According to PET-OMat-S (machine-learned potential), a Ti₂Sn(001) slab [No. 62] (8.6 Å thick film) has a surface energy γ of 1.65 J/m^2. According to BLYP, a HfZr₂(101̄0) slab [No. 191] (8.6 Å thick film) (remark: doubtful: it includes the strain energy of another functional's geometry) has a surface energy γ of 1.46 J/m^2. According to DFT (PBEsol), a LaNiCuAl₂(100) slab [No. 129] (8.4 Å thick film) has a surface energy γ of 1.36 J/m^2. According to optB86b-vdW, a PtGaGe(110) slab [No. 216] (8.4 Å thick film) (remark: doubtful: it includes the strain energy of another functional's geometry) has a surface energy γ of 1.14 J/m^2. At the r2SCAN meta-GGA level, a B₅PAs₂Sb₂(010) slab [No. 44] (6.9 Å thick film) shows a surface energy γ of 1.37 J/m^2. According to PBEsol+D3, the (100) surface of InAl4N5 [I-4] (10.6 Å film) (remark: doubtful: it includes the strain energy of another functional's geometry) has a surface energy γ of 3.91 J/m^2. At the DFT (PBEsol) level, a LaAuSi(112̄0) slab [No. 187] (4.3 Å thick film) shows a surface energy γ of 1.39 J/m^2. At the MACE-MPA-0 (machine-learned potential) level, a Si₂C(110) slab [No. 141] (6.9 Å thick film) shows a surface energy γ of 2.03 J/m^2. According to DFT-LDA, a CsAgCl₂(100) slab [No. 129] (9.9 Å thick film) has a surface energy γ of 0.31 J/m^2. At the PET-OMAD-S (machine-learned potential) level, the (110) surface of Ag3Cu7 [Pmmm] (8.1 Å film) (remark: doubtful: the cells may differ in a second way, such as a distortion that only some of them made, so their differences needn't come from the stated change) shows a surface energy γ of 1.49 J/m^2. According to MS-B86bl, the (10-10) surface of SrAu2AgZn2 [P-3m1] (3.9 Å film) (remark: doubtful: it includes the strain energy of another functional's geometry) has a surface energy γ of 0.92 J/m^2. At the r2SCAN meta-GGA level, a CaRh₂GaSi(100) slab [No. 107] (6.2 Å thick film) shows a surface energy γ of 1.71 J/m^2. According to HSE06 hybrid DFT, a SrHfP₂(112̄0) slab [No. 160] (5.7 Å thick film) (remark: doubtful: it includes the strain energy of another functional's geometry) has a surface energy γ of 1.16 J/m^2. According to HISS, a Rb₂PdSSe(100) slab [No. 36] (3.7 Å thick film) (remark: doubtful: it includes the strain energy of another functional's geometry) has a surface energy γ of 0.46 J/m^2. According to r2SCAN meta-GGA, a Mg₅Rh₄Pt(110) slab [No. 123] (6.6 Å thick film) has a surface energy γ of 1.71 J/m^2. At the r²SCAN+SOC level, a Sr₂PdZn(112̄0) slab [No. 160] (6.6 Å thick film) (remark: doubtful: it includes the strain energy of another functional's geometry) shows a surface energy γ of 0.66 J/m^2. According to BLYP, a Cs₂MnBr₆(111) slab [No. 225] (12.2 Å thick film) (remark: doubtful: it includes the strain energy of another functional's geometry) has a surface energy γ of 0.06 J/m^2. According to DFT-LDA, the (10-10) surface of TaMo5 [P-3m1] (15.5 Å film) (remark: doubtful: it includes the strain energy of another functional's geometry) has a surface energy γ of 3.41 J/m^2. According to vdW-DF-cx, an InAlP₂(110) slab [No. 122] (8.0 Å thick film) (remark: doubtful: it includes the strain energy of another functional's geometry) has a surface energy γ of 0.94 J/m^2. According to r2SCAN meta-GGA, the (001) surface of Rb2PdH2 [I4/mmm] (12.7 Å film) has a surface energy γ of 0.11 J/m^2. At the HSE06 hybrid DFT level, the (100) surface of Ag2H2F5 [Immm] (7.1 Å film) (remark: doubtful: it includes the strain energy of another functional's geometry) shows a surface energy γ of 0.15 J/m^2. At the r2SCAN meta-GGA level, a V₄NiGa(100) slab [No. 65] (5.9 Å thick film) shows a surface energy γ of 2.53 J/m^2. According to BEEF-vdW, a CeSi₂(110) slab [No. 141] (10.0 Å thick film) (remark: doubtful: it includes the strain energy of another functional's geometry) has a surface energy γ of 1.06 J/m^2. According to DFT (PBEsol), a CoCu₂(001) slab [No. 10] (18.5 Å thick film) has a surface energy γ of 2.18 J/m^2. At the DFT-LDA level, a CoNiAs(010) slab [No. 62] (5.2 Å thick film) (remark: doubtful: it includes the strain energy of another functional's geometry) shows a surface energy γ of 2.02 J/m^2. According to DFT (PBEsol), a Nb₃Se₄(0001) slab [No. 176] (8.6 Å thick film) has a surface energy γ of 1.16 J/m^2. At the HSE06 hybrid DFT level, a Hf₄AuS₈(001) slab [No. 216] (15.6 Å thick film) (remark: doubtful: it includes the strain energy of another functional's geometry) shows a surface energy γ of 0.38 J/m^2. According to HSE06 hybrid DFT, a LaIr₂Al₃(110) slab [No. 63] (12.3 Å thick film) (remark: doubtful: it includes the strain energy of another functional's geometry) has a surface energy γ of 1.68 J/m^2. According to r2SCAN meta-GGA, a HfZrBi(110) slab [No. 107] (10.6 Å thick film) has a surface energy γ of 1.26 J/m^2. At the SevenNet-l3i5 (machine-learned potential) level, a Zr₃Fe₂Rh(101) slab [No. 123] (12.0 Å thick film) shows a surface energy γ of 1.80 J/m^2. According to HSE06 hybrid DFT, a Mg₃Ru(100) slab [No. 139] (8.2 Å thick film) (remark: doubtful: it includes the strain energy of another functional's geometry) has a surface energy γ of 1.03 J/m^2. At the PET-MAD-S 1.6 (machine-learned potential) level, a MgInSnBi(110) slab [No. 99] (9.7 Å thick film) shows a surface energy γ of 0.37 J/m^2.